Computed values

Crystal & Symmetry & Theory & Result \\
\hline
MnGeO3 & C2/c & r2SCAN+U & principal EFG component Vzz at the Ge site -10.1 ×10²¹ V/m²; EFG asymmetry parameter η at the Ge site 0.40; abs(CQ) for Ge 47.7 MHz; maximum germanium nuclear quadrupole resonance (NQR) frequency 7.85 MHz \\
Sr₂Pt₅Ge₃ & Ibam & r2SCAN & principal EFG component Vzz at the Sr site -2.92 ×10²¹ V/m²; EFG asymmetry parameter η at the Sr site 0.64; abs(CQ) for Sr 21.5 MHz; maximum strontium nuclear quadrupole resonance (NQR) frequency 3.46 MHz \\
YCr₂O₆ & P-31m & r2SCAN+U & principal EFG component Vzz at the Y site -1.06 ×10²¹ V/m²; EFG asymmetry parameter η at the Y site 0.00; principal EFG component Vzz at the Cr site -0.76 ×10²¹ V/m²; EFG asymmetry parameter η at the Cr site 0.00; abs(CQ) for Cr 2.75 MHz; maximum chromium nuclear quadrupole resonance (NQR) frequency 1.38 MHz \\
Na₃NiMn₃S₈ & R-3m & r2SCAN & principal EFG component Vzz at the Na site -0.67 ×10²¹ V/m²; EFG asymmetry parameter η at the Na site 0.14; abs(CQ) for Na 1.69 MHz; maximum sodium nuclear quadrupole resonance (NQR) frequency 0.848 MHz; principal EFG component Vzz at the Ni site 3.24 ×10²¹ V/m²; EFG asymmetry parameter η at the Ni site 0.25 \\
Sc₃Ag₂Zn & P-3m1 & r2SCAN & principal EFG component Vzz at the Zn site -0.04 ×10²¹ V/m² \\
Sr3PtAg & P21/c & r2SCAN & principal EFG component Vzz at the Ag site -5.36 ×10²¹ V/m²; EFG asymmetry parameter η at the Ag site 0.38 \\
C₂₀H₂₀N₆NiO₁₀ & P-1 & r2SCAN+rVV10 & principal EFG component Vzz at the Ni site -9.21 ×10²¹ V/m²; EFG asymmetry parameter η at the Ni site 0.35; abs(CQ) for Ni 36.1 MHz; maximum nickel nuclear quadrupole resonance (NQR) frequency 18.4 MHz \\
CaPt₂Si₂ & I4/mmm & r2SCAN & principal EFG component Vzz at the Ca site 2.12 ×10²¹ V/m²; EFG asymmetry parameter η at the Ca site 0.00; abs(CQ) for Ca 2.09 MHz; maximum calcium nuclear quadrupole resonance (NQR) frequency 0.448 MHz; principal EFG component Vzz at the Si site -1.72 ×10²¹ V/m²; EFG asymmetry parameter η at the Si site 0.00 \\
Nb₂V₃Ga & P6₃/mmc & r2SCAN & principal EFG component Vzz at the Nb site -3.04 ×10²¹ V/m²; EFG asymmetry parameter η at the Nb site 0.00; abs(CQ) for Nb 23.5 MHz; maximum niobium nuclear quadrupole resonance (NQR) frequency 3.92 MHz; principal EFG component Vzz at the V site 2.82 ×10²¹ V/m²; EFG asymmetry parameter η at the V site 0.11 \\
Ba2RhO4 & I4/mmm & r2SCAN & principal EFG component Vzz at the Ba site 0.06 ×10²¹ V/m²; EFG asymmetry parameter η at the Ba site 0.00; abs(CQ) for Ba 0.347 MHz; maximum barium nuclear quadrupole resonance (NQR) frequency 0.173 MHz; principal EFG component Vzz at the Rh site -6.78 ×10²¹ V/m²; EFG asymmetry parameter η at the Rh site 0.00 \\
C₁₂H₁₄N₂O₄Zn & P-1 & r2SCAN+rVV10 & principal EFG component Vzz at the Zn site 6.13 ×10²¹ V/m²; EFG asymmetry parameter η at the Zn site 0.72; abs(CQ) for Zn 18.1 MHz; maximum zinc nuclear quadrupole resonance (NQR) frequency 5.01 MHz \\
SiNF & Pmn2₁ & r2SCAN+rVV10 & principal EFG component Vzz at the F site 11.0 ×10²¹ V/m²; EFG asymmetry parameter η at the F site 0.09 \\
SrCaSnCl6 & P42nm & r2SCAN+rVV10 & principal EFG component Vzz at the Sr site 2.61 ×10²¹ V/m²; EFG asymmetry parameter η at the Sr site 0.49; abs(CQ) for Sr 19.3 MHz; maximum strontium nuclear quadrupole resonance (NQR) frequency 3.15 MHz; principal EFG component Vzz at the Ca site -0.87 ×10²¹ V/m²; EFG asymmetry parameter η at the Ca site 0.76 \\
BaAgBi & P6₃/mmc & r2SCAN+rVV10 & principal EFG component Vzz at the Bi site -36.5 ×10²¹ V/m²; EFG asymmetry parameter η at the Bi site 0.00; abs(CQ) for Bi 373 MHz; maximum bismuth nuclear quadrupole resonance (NQR) frequency 62.1 MHz \\
MgNbMoO₆ & P4₂nm & r2SCAN+U & principal EFG component Vzz at the Mg site -1.32 ×10²¹ V/m²; EFG asymmetry parameter η at the Mg site 0.48; abs(CQ) for Mg 6.37 MHz; maximum magnesium nuclear quadrupole resonance (NQR) frequency 1.84 MHz; principal EFG component Vzz at the Nb site 9.37 ×10²¹ V/m²; EFG asymmetry parameter η at the Nb site 0.95 \\
TaCuAu & P-6m2 & r2SCAN & principal EFG component Vzz at the Ta site -7.48 ×10²¹ V/m²; EFG asymmetry parameter η at the Ta site 0.00; abs(CQ) for Ta 574 MHz; maximum tantalum nuclear quadrupole resonance (NQR) frequency 123 MHz; principal EFG component Vzz at the Cu site 4.07 ×10²¹ V/m²; EFG asymmetry parameter η at the Cu site 0.00 \\
FeCo4Al5 & P4/mmm & r2SCAN & principal EFG component Vzz at the Fe site -4.23 ×10²¹ V/m²; EFG asymmetry parameter η at the Fe site 0.00 \\
EuAgP₄O₁₂ & P2₁/c & r2SCAN & principal EFG component Vzz at the Ag site 3.72 ×10²¹ V/m²; EFG asymmetry parameter η at the Ag site 0.57 \\
CrV₂S₆ & P2/c & r2SCAN+rVV10 & principal EFG component Vzz at the Cr site -2.97 ×10²¹ V/m²; EFG asymmetry parameter η at the Cr site 0.98; abs(CQ) for Cr 10.8 MHz; maximum chromium nuclear quadrupole resonance (NQR) frequency 6.19 MHz; principal EFG component Vzz at the V site -4.12 ×10²¹ V/m²; EFG asymmetry parameter η at the V site 0.85 \\
Co3Ta2Se8 & Pbam & r2SCAN & principal EFG component Vzz at the Ta site -13.9 ×10²¹ V/m²; EFG asymmetry parameter η at the Ta site 0.06; abs(CQ) for Ta 1064 MHz; maximum tantalum nuclear quadrupole resonance (NQR) frequency 228 MHz \\
Cu₆NbO₈ & F222 & r2SCAN+U & principal EFG component Vzz at the Nb site -2.24 ×10²¹ V/m²; EFG asymmetry parameter η at the Nb site 0.80; abs(CQ) for Nb 17.3 MHz; maximum niobium nuclear quadrupole resonance (NQR) frequency 2.73 MHz \\
EuGdAl₃O₇ & P2₁ & r2SCAN & principal EFG component Vzz at the Eu site -20.5 ×10²¹ V/m²; EFG asymmetry parameter η at the Eu site 0.19; abs(CQ) for Eu 447 MHz; maximum europium nuclear quadrupole resonance (NQR) frequency 133 MHz; principal EFG component Vzz at the Gd site -20.4 ×10²¹ V/m²; EFG asymmetry parameter η at the Gd site 0.22 \\
Li₂AgNbS₄ & Pmn2₁ & r2SCAN & principal EFG component Vzz at the Nb site -0.62 ×10²¹ V/m²; EFG asymmetry parameter η at the Nb site 0.47; abs(CQ) for Nb 4.77 MHz; maximum niobium nuclear quadrupole resonance (NQR) frequency 0.781 MHz \\
Y₅Pd₂Sn & I4/mcm & r2SCAN & principal EFG component Vzz at the Pd site -6.60 ×10²¹ V/m²; EFG asymmetry parameter η at the Pd site 0.59; abs(CQ) for Pd 105 MHz; maximum palladium nuclear quadrupole resonance (NQR) frequency 29.8 MHz; principal EFG component Vzz at the Sn site -1.75 ×10²¹ V/m²; EFG asymmetry parameter η at the Sn site 0.00 \\